Calculated properties

Task: estimate the r2SCAN meta-GGA result for a neutral tantalum-site vacancy in TiTa2Ru6Al3 (P-3m1) (36-atom simulation cell, with respect to the elemental phases).
Answer: energy of formation 5.66 eV